First-principles data

RbLaSSe in R3m by PET-OMat-S (machine-learned potential) -> cell volume per atom 32.9 Å³ per atom
orthorhombic Ta3Mo5 in Fmmm, constrained to the W3Mo5 lattice by HSEsol -> density of states within about 0.2 eV of the Fermi energy 0.365 states/eV per atom
monoclinic IrRh5Si4 in C2/m by r2SCAN -> formation energy per atom -0.82 eV/atom
Sc2TiO5 in Cmcm by r2SCAN -> formation energy per atom -3.67 eV/atom
SnSi3 in Imm2, +1.6% uniaxial strain along [001] by CHGNet 0.3.0 (machine-learned potential) -> lowest zone-center optical phonon frequency (negative if imaginary) 33.06 cm^-1
Ca2Ge4AsP3 in Pm by rVV10 -> formation energy per atom -0.47 eV/atom
monoclinic ZrNbSe4 in P2/m by MS-B86bl -> density of states within about 0.4 eV of the Fermi energy 0.443 states/eV per atom
BaAl2C2 in P-3m1 by LDA -> cell volume per atom 14.8 Å³ per atom